Computed values

formula	space group	case	functional	calculated band gap [eV]
TiGeO4	Cmmm	(010) surface, 16.3 Å film	HSE	2.63
GeSi5N8	Pm	-	HSE06@PBE	5.60